Calculated properties

Formula, Case, Functional, Remark, Lower limit of log10 of the uptake rate on Mo(110) over that on fluorinated Si3N4 (250 °C), Lower limit of log10 of the uptake rate on Mo(110) over that on fluorinated Si3N4 (400 °C), Lower limit of log10 of the uptake rate on Mo(110) over that on fluorinated Si3N4 (550 °C), Upper limit of log10 of the uptake rate on Mo(110) over that on fluorinated Si3N4 (250 °C), Upper limit of log10 of the uptake rate on Mo(110) over that on fluorinated Si3N4 (400 °C), Upper limit of log10 of the uptake rate on Mo(110) over that on fluorinated Si3N4 (550 °C)
bare Mo(110) versus amorphous Si3N4 with 4.3 F and 4.3 NH per nm², "initial uptake of MoCl5 after the inhibitor (dimethylamino)trimethylsilane (100 Pa; a layer with a one-molecule gap in each cell wherever it stays), precursor at 10 Pa", transition-state theory on optB88-vdW//r2SCAN+rVV10 (no better than guessing on published processes), "r2SCAN+rVV10 missed its lab check on sticking probabilities; first steps on ideal surfaces, not a film's selectivity; one patch of a glass that a learned potential made; the limits are for a further step that takes 1 s or no time; the slab has a lower form; this approach missed its lab check on selectivity; uptake on Mo(110) may be too high", 0.2, 0.8, 1.4, 3.1, 3.4, 3.5